First-principles data

cubic ZrN in Fm-3m, cubic, freestanding NW (wire axis ∥ [110], D = 0.81 nm), 14 atoms per unit cell, composition Zr7N7, T = 300 K, transport along the wire axis
functional: RPBE on rescaled r2SCAN geometries
remark: not checked against measurements
conductance in the ballistic limit: 2.69 G₀
ballistic conductance per unit cross-sectional area: 0.396 ×10¹⁵ S/m²
ballistic G/A as a fraction of the bulk value: 0.355
electrical conductivity normalized to the bulk value for the same constant relaxation time: 0.141
percentage of ballistic conductance carried by majority-spin electrons: 63 %

α-cristobalite SiO2(101) surface with 4.9 single silanol groups per nm², band of the O-H stretch of hydrogen-bonded OH bonded to Si (the lower in wavenumber of 2 such; one mode per cell) at the reacting site after the step O-SiH3* + H2O → O-SiH2(OH)* + H2 (earlier: SiH3(NiPr2) binds at O-H and loses NiPr2 as HNiPr2), A_cell = 1.6 nm²
functional: r2SCAN+rVV10
remark: such values missed their lab check in r2SCAN+rVV10; the product may have lower forms; rough for a hydrogen-bonded group
anharmonic wavenumber estimated from a Morse potential: 3186 cm^-1